Within PBEsol, RuAs4 in P-1 is found to have a bulk elastic modulus of 121 GPa.

Zr4In3 in P6/mmm was studied in r2SCAN, where its density of states N(E) averaged over approximately E_F ± 0.2 eV equals 0.368 states/eV per atom, its VRH shear modulus G equals 75.92 GPa, its Young's modulus E in the Hill approximation equals 183.4 GPa, its second-order elastic constant C11 equals 210.7 GPa, its second-order elastic constant C12 equals 49.65 GPa and its second-order elastic constant C13 equals 52.73 GPa.